Simulation summary

1. gaseous RuH3⁺, rearranged, cation of: ruthenium trihydride: ωB97M-V//ωB97X-D3(BJ) lowest-energy spin multiplicity 3
2. Si52N56H16 supercell representing Si-rich amorphous SiN:H with 13 at% H, reaction Si-N + HF → Si-F + H-N of one molecule with one Si-N bond, at one 1.78 Å bond picked for a low transition state, with the attacked Si bonded to 3 N and 1 Si, and the leaving N to 3 Si at angles of 103° and 113° to the bond, before the molecule comes: r2SCAN+rVV10 (remark: the glass is a bond-switching model) partial charge of the attacked silicon from Bader analysis 2.72 e, QTAIM charge of the leaving N atom -2.29 e
3. gaseous ZnEt(iBu), name: ethyl(isobutyl)zinc: PBE0-D3(BJ)//ωB97X-D3(BJ) (remark: not checked against measurements) adiabatic ionisation energy 7.79 eV
4. gas-phase DEA reaction CHFI + e⁻ → CHI + F⁻: PBE0-D3(BJ)//ωB97X-D3(BJ) (remark: not checked against measurements; a ground state's spin is unsure) reaction threshold energy from thermochemistry at 0 K 1.80 eV
5. gaseous YCl2(OiPr), name: dichloro(isopropoxo)yttrium: ωB97M-V//ωB97X-D3(BJ) energy change of the cation on relaxation from the neutral geometry -0.77 eV, E(anion, optimized) − E(anion, neutral geometry) -0.15 eV
6. TaN (tantalum(III) nitride) (P-62m), V_{Ta} migration, self-diffusion: RPBE on r2SCAN geometries (remark: not checked against measurements; activation energies built on it missed their lab check) migration barrier within the (001) plane 3.31 eV, E_m (3D), upper bound 3.67 eV
7. loss of one H atom from adsorbed C2H4 to the Ru(0001) surface, leaving CH2CH* and H*, at a CH precoverage of 9.8 per nm², 1.02 nm² cell: harmonic transition-state theory on optB88-vdW//rev-vdW-DF2 (remark: the same calculation in rev-vdW-DF2 missed its lab check on clean surfaces' barriers; any barrier to entering the layer is left out) log10 γ (reaction probability per gas-phase collision with the surface, no blocking by the layer, 300 °C) -0.4
8. TiSi (Pnma), B trapped at a vacancy of Ti, B next to 3 Si and 6 Ti, host Si displaced off the lattice sites, including the vacancy's formation, B taken from α-rhombohedral B, removed Ti referred to the pure element: r2SCAN+rVV10 on rescaled r2SCAN geometries (remark: not checked against measurements) solution energy E_sol excluding zero-point energy 3.72 eV
9. isolated system of one neutral lithium atom and one neutral silver atom, lowest electronic state found, relative to the separate atoms: scalar-relativistic MP2 (remark: not checked against measurements) V(r = 1.4 Å) 3.755 eV, V(r = 1.5 Å) 1.941 eV, V(r = 1.6 Å) 0.680 eV, V(r = 1.8 Å) -0.825 eV, V(r = 2 Å) -1.531 eV
10. aqueous-phase silicon–germanium bond oxidation of SiH2(GeH3)-GeH3 (a model cluster for SiGe) with H2O2 as the oxidizing agent and H3O⁺ present, 3 further explicit waters, etchant at 1 mol/L, its parts already together, one-step oxidation: r2SCAN-D4/SMD//B3LYP-D4 (remark: this method missed its lab check; ωB97M-V's barriers for Ge and SiGe are far above those from measured etch rates) overall free-energy barrier ΔG‡ (25 °C, largest climb from the reactants or any earlier minimum) 96.8 kJ mol⁻¹, log10 of the Eyring rate constant per bond (s⁻¹) at 25 °C and 1 M preassociated etchant -4.2
11. gaseous n-Si4H10, name: tetrasilane: binary-encounter-Bethe (BEB) theory on Hartree-Fock orbitals with an ωB97M-V threshold total electron-impact ionization cross section at the peak 16.9 Å²
12. the gas-phase reaction HfCl3(NHtBu) → HfCl3(NH2) + Me2C=CH2: CCSD(T)//PBE0-D3(BJ) (remark: not checked against measurements) Δ‡H at 298 K (one step) 274.3 kJ mol⁻¹
13. hexagonal WC (P-6m2), (0001) top surface, current in that plane and perpendicular to [11-20], single crystal with fully diffuse surfaces: r2SCAN + a Boltzmann size-effect model (remark: not checked against measurements; its bulk resistivity comes from a calculation that missed its lab check) electrical resistivity at T = 295 K for a square cross-section interconnect line with 5 nm width 55.8 μΩ cm, electrical resistivity at T = 295 K for a square cross-section interconnect line with 10 nm width 34.9 μΩ cm, electrical resistivity at T = 295 K for a square cross-section interconnect line with 20 nm width 23.8 μΩ cm
14. gas-phase silylation reaction MoF5 + Si2H6 → Mo(SiH3)F4 + SiH3F: transition-state theory with Eckart tunneling on ωB97M-V//ωB97X-D3(BJ) (remark: not checked against measurements; part of the path wasn't followed, so the barrier may be higher) log10 of the bimolecular rate constant in cm³/(molecule·s) at 100 °C (high-pressure limit) -19.9, log10 of the bimolecular rate constant in cm³/(molecule·s) at 200 °C (high-pressure limit) -18.9, log10 of the bimolecular rate constant in cm³/(molecule·s) at 300 °C (high-pressure limit) -18.2, log10 of the bimolecular rate constant in cm³/(molecule·s) at 400 °C (high-pressure limit) -17.7
15. gas-phase dissociation BMe(NH3) → BMe + NH3: ωB97M-V//ωB97X-D3(BJ) (remark: not checked against measurements) BDE at 0 K 0.30 eV
16. amorphous Si2N2O surface terminated with 1.7 NH2, 3.4 OH and 3.4 NH groups per nm², SiH4 adsorbed, 1.18 nm² cell, gas at 10 Pa: transition-state theory on HSE06-D3(BJ)//r2SCAN+rVV10 (remark: not checked against measurements; one patch of a glass that a learned potential made; the slab has a lower form) log10 of the equilibrium fractional coverage by the intact molecule at 250 °C, ignoring reactions -7.5
17. InGaZnO4 quenched into the amorphous state at 270 K ps⁻¹, Zn atom (bonded to 4 O; 3.02 Å from the defect) at interstitial H (charge -1; as a hydroxyl; nearest metals Ga at 2.3 Å, Ga at 2.6 Å, In at 2.9 Å, Ga at 2.9 Å and Zn at 3.0 Å): r2SCAN (remark: such values missed their lab check; a learned potential made the glass; metals trap two of the electrons, and in HSE06 such forms are almost never as stable as charge +1; includes a lasting rearrangement of the glass) ⁶⁷Zn quadrupole coupling constant (C_Q) -21.6 MHz, EFG tensor asymmetry 0.33
18. SiClI3* → SiClI2* + I* on Ni/Si-terminated NiSi(111): r2SCAN+rVV10//rev-vdW-DF2 (remark: not checked against measurements) reaction energy with each species adsorbed separately -2.00 eV
19. fcc Cu(111) / 1 atomic plane of bcc Mo(110) / fcc Cu(111) junction, listed from the bottom up, matched at 10:8:10 surface cells, strained by up to 1.1%, each crystal's close-packed rows turned from the last one's by 6° then 6°, the two leads aligned: r2SCAN (remark: this method missed its lab check; an idealized interface) adhesion energy between the molybdenum layer and the upper copper 3.84 J/m^2
20. the gas-phase dissociative ionization e⁻ + ZrCl2(NMe2) → ZrCl(NMe2)⁺ + Cl + 2 e⁻: r2SCAN-D4//ωB97X-D3(BJ) (remark: not checked against measurements) reaction threshold energy from thermochemistry at 0 K 11.58 eV
21. the gas-phase ligand exchange SiHCl3 + AlH(CH3)2 → SiH2Cl2 + Al(CH3)2Cl: ωB97M-V//ωB97X-D3(BJ) (remark: not checked against measurements) activation enthalpy at 298 K relative to the separated reactants on the singlet surface -0.5 kJ mol⁻¹
22. Mo (molybdenum) (Im-3m), in tension along [221], other stresses relaxed: RPBE (remark: the same calculation in r2SCAN missed its lab check; in r2SCAN an instability sets in before the peak) ideal tensile strength σ_ideal at the first Cauchy stress maximum 30.6 GPa
23. reaction RuO2Br(g) + e⁻ → RuOBr⁺(g) + O(g) + 2e⁻: B2GP-PLYP-D3(BJ)//ωB97X-D3(BJ) (remark: not checked against measurements; a ground state's spin is unsure) reaction threshold energy from thermochemistry at 0 K 14.15 eV
24. clean (111) facet of Cu2O, ordered monolayer of the phosphonic acid C12H24F3O3P (R-PO(OH)2 → RPO3H* + H*, R = 12,12,12-trifluorododecyl, H* on a surface anion), 2.15 molecules per nm², 2 per cell: optB88-vdW on rev-vdW-DF2 geometries (remark: this kind of calculation missed its lab check; such changes were mostly too negative; a non-stoichiometric surface may be more stable; a proton has passed between the heads, so the equation gives their average form; includes a rearrangement of the surface) ΔWF upon coating (vacuum-level offset, band bending not included) -0.20 eV
25. molecule of C2H4O2 in an aqueous environment, singlet, protonated at carboxyl O; ligand, in any protonation state: acetate: ωB97M-V/SMD//B3LYP-D4 with no outer waters minimum donor-atom IAO partial charge -0.61 e, charge of the most positive hydrogen atom in the intrinsic atomic orbital basis 0.427 e
26. monoclinic hafnium(IV) oxide, F_{O}-V_{O} pair, in the lowest form on its migration path: PBEsol (remark: the pair may not be bound; a rival form or path lies close; not checked against measurements) relaxation volume ΔV_rel of the +3 charge state, Fermi energy at the valence band edge -1.9 Å3, relaxation volume for q = +3, E_F at the CBM 2.5 Å3
27. clean (111) surface of copper, reaction [C6H6N]* + RuCp2 → C5H5* + [C6H6N]Ru(C5H5) (RuCp2 = bis(cyclopentadienyl)ruthenium) at a full inhibitor layer of aniline (bound by aniline → C6H6N* + ½ H2; 5.4 per nm²), less one molecule per cell,, 1.48 nm² cell: optB88-vdW//r2SCAN+rVV10 (remark: not checked against measurements) reaction energy including product desorption, relative to the separated reactants 2.49 eV
28. bare Si(100), with buckled dimers (p(2×2)), O atom (bonded to N) of intact adsorbed N2O, coverage 0.85 per nm²: r2SCAN on r2SCAN+rVV10 geometries (remark: at best metastable, as a reacted form is lower; less sure, as electrons probably drifted into a level that the hole pulls down) q_Bader(O) with the core hole (hole charge included) -0.36 e, number of electrons gained by the adsorbate on core-hole formation from Bader analysis, which overestimates the charge transfer 0.46
29. isolated system of one neutral gallium atom and one neutral zirconium atom, lowest electronic state found, head-on collision, by centre-of-mass energy: scalar-relativistic Hartree-Fock (remark: not checked against measurements) classical turning point at 1 eV 2.129 Å, classical turning point at 3 eV 1.966 Å, classical turning point at 10 eV 1.691 Å, classical turning point at 30 eV 1.397 Å, classical turning point at 100 eV 1.089 Å, classical turning point at 300 eV 0.832 Å
30. PbZrO3 (Pbam), Y on Zr's site: r2SCAN (remark: this charge state isn't settled) Bader charge of the Y atom in charge state +1 2.24 e, Bader charge of the Y atom in charge state -1 2.23 e
31. W(CO)6 on the pristine trigonal α-quartz SiO2 (0001) surface closed by siloxane bridges, coverage 0.70 per nm², intact: r2SCAN+rVV10 net Bader charge of the adsorbate 0.00 e, adsorbate-induced shift of the vacuum level -0.06 eV
32. ligand exchange reaction [Pd(H2O)4]²⁺ + NH2OH → [Pd(NH2OH)(H2O)3]²⁺ + H2O in water, ligand, in any protonation state: hydroxylamine: ωB97M-V/SMD//B3LYP-D4 with no outer waters (remark: this method missed its lab check; the method's mean absolute error on like measurements is 8.1 log units) decadic logarithm of the complexation constant at 25 °C 11.5, standard reaction Gibbs energy at 25 °C -65.9 kJ mol⁻¹